Calculated properties

| Compound | Symmetry | Case | Method | Remark | Result |
|---|---|---|---|---|---|
| SrSiF6 | R-3m | - | r²SCAN | - | formation energy -3.81 eV atom⁻¹ |
| praseodymium oxytelluride | I4/mmm, #139 | electrons | HSE06 | - | S at carrier concentration 1e+18 cm⁻³ and T = 300 K -718 uV/K; S at carrier concentration 1e+19 cm⁻³ and T = 300 K -520 uV/K; S at carrier concentration 1e+20 cm⁻³ and T = 300 K -320 uV/K; S at carrier concentration 1e+21 cm⁻³ and T = 300 K -111 uV/K |
| orthorhombic barium metaniobate | C222$_1$, #20 | electrons | HSE06 + SOC | - | S at carrier concentration 1e+18 cm⁻³ and T = 300 K -688 uV/K; S at carrier concentration 1e+19 cm⁻³ and T = 300 K -489 uV/K; S at carrier concentration 1e+20 cm⁻³ and T = 300 K -292 uV/K; S at carrier concentration 1e+21 cm⁻³ and T = 300 K -100 uV/K |
| Cu2HgGeTeSe3 | Cm | - | r2SCAN+rVV10 | - | per-axis rms displacement of Cu atoms from equilibrium at 298 K 0.141 angstrom; per-axis rms displacement of Hg atoms from equilibrium at 298 K 0.159 angstrom; per-axis rms displacement of Ge atoms from equilibrium at 298 K 0.103 angstrom; per-axis rms displacement of Te atoms from equilibrium at 298 K 0.113 angstrom; per-axis rms displacement of Se atoms from equilibrium at 298 K 0.113 angstrom |
| high-temperature monoclinic bismuth phosphate | - | - | r²SCAN | - | constant-volume specific heat (Cv, 298 K) 0.339 J/(g K) |
| α-stannous pyrophosphate | P2$_1$/c, #14 | electrons | HSE06 + SOC | - | S at carrier concentration 1e+18 cm⁻³ and T = 300 K -534 uV/K; S at carrier concentration 1e+19 cm⁻³ and T = 300 K -337 uV/K; S at carrier concentration 1e+20 cm⁻³ and T = 300 K -157 uV/K; S at carrier concentration 1e+21 cm⁻³ and T = 300 K -50 uV/K |
| magnesium pyrovanadate | C2/c, #15 | - | r²SCAN | - | frequency ω of the strongest infrared-active mode 717 cm-1; IR intensity of the most intense mode 3231 km/mol; infrared intensity sum 10005 km/mol; maximum polar LO phonon wavenumber 1024 cm-1 |
| marcasite-type FeSe2 | Pnnm | - | r²SCAN | without LO-TO splitting | highest optical phonon frequency at Γ 317 cm-1 |